Computed values

AlGa<sub>2</sub>PAs<sub>2</sub> (space group C2/m) by PBEsol -> v<sub>t</sub> (polycrystal) 2.274 km/s, Debye temperature Θ<sub>D</sub> from the average sound velocity 291.8 K
AgPdAu<sub>2</sub>Sn<sub>16</sub> (space group P2) by PET-OMAD-S (machine-learned potential) -> v<sub>t</sub> (polycrystal) 1.117 km/s, Debye temperature Θ<sub>D</sub> from the average sound velocity 129.9 K
Rb2Cd2OSeS (space group P-1) by MACE-MPA-0 (machine-learned potential) -> v<sub>t</sub> (polycrystal) 1.598 km/s, Debye temperature Θ<sub>D</sub> from the average sound velocity 175.8 K
Hf<sub>2</sub>Zr<sub>2</sub>Pt<sub>3</sub>Au (space group I4mm) by r2SCAN -> v<sub>t</sub> (polycrystal) 1.978 km/s, Debye temperature Θ<sub>D</sub> from the average sound velocity 246.9 K
Sn<sub>2</sub>Ge<sub>6</sub>S<sub>4</sub>TeSe<sub>3</sub> (space group Cm) by PET-OMat-S (machine-learned potential) -> v<sub>t</sub> (polycrystal) 1.917 km/s, Debye temperature Θ<sub>D</sub> from the average sound velocity 219.1 K
Ba<sub>2</sub>Mn<sub>2</sub>Al<sub>5</sub>In (space group I4/mmm) by PET-OMat-S (machine-learned potential) -> v<sub>t</sub> (polycrystal) 3.069 km/s, Debye temperature Θ<sub>D</sub> from the average sound velocity 356.4 K
Ag<sub>4</sub>Tl<sub>4</sub>S<sub>6</sub>TeSe (space group P1) by PET-MAD-S 1.6 (machine-learned potential) -> v<sub>t</sub> (polycrystal) 1.391 km/s, Debye temperature Θ<sub>D</sub> from the average sound velocity 155.9 K
IrRh<sub>5</sub>Pt<sub>2</sub>Al<sub>8</sub> (space group Fmmm) by PET-OMat-S (machine-learned potential) -> v<sub>t</sub> (polycrystal) 2.922 km/s, Debye temperature Θ<sub>D</sub> from the average sound velocity 405.0 K
Pd<sub>6</sub>BC (space group P312) by r2SCAN -> v<sub>t</sub> (polycrystal) 2.267 km/s, Debye temperature Θ<sub>D</sub> from the average sound velocity 321.8 K
Cs<sub>2</sub>NaLiTeSe (space group I2<sub>1</sub>2<sub>1</sub>2<sub>1</sub>) by PET-OMat-S+D3(BJ) (machine-learned potential) -> v<sub>t</sub> (polycrystal) 1.472 km/s, Debye temperature Θ<sub>D</sub> from the average sound velocity 151.3 K
SrV2O6 (space group C2/m) by PBEsol -> v<sub>t</sub> (polycrystal) 3.284 km/s, Debye temperature Θ<sub>D</sub> from the average sound velocity 462.5 K
LiSrP (space group Pnma) by PBEsol -> v<sub>t</sub> (polycrystal) 3.104 km/s, Debye temperature Θ<sub>D</sub> from the average sound velocity 370.4 K
K<sub>2</sub>Li<sub>3</sub>AgV<sub>2</sub>O<sub>8</sub> (space group P-4) by MACE-MPA-0+D3(BJ) (machine-learned potential) -> v<sub>t</sub> (polycrystal) 2.769 km/s, Debye temperature Θ<sub>D</sub> from the average sound velocity 389.4 K
Li<sub>2</sub>La<sub>4</sub>AgAuO<sub>4</sub>Se<sub>4</sub> (space group I-42m) by MACE-MPA-0 (machine-learned potential) -> v<sub>t</sub> (polycrystal) 2.100 km/s, Debye temperature Θ<sub>D</sub> from the average sound velocity 259.7 K
Be<sub>4</sub>Sn<sub>4</sub>P<sub>4</sub>Bi<sub>3</sub>Sb (space group P1) by MACE-MPA-0 (machine-learned potential) -> v<sub>t</sub> (polycrystal) 1.951 km/s, Debye temperature Θ<sub>D</sub> from the average sound velocity 223.6 K
Sr4Zn4BiAs3F4 (space group I4mm) by SevenNet-0 (machine-learned potential) -> v<sub>t</sub> (polycrystal) 1.758 km/s, Debye temperature Θ<sub>D</sub> from the average sound velocity 213.9 K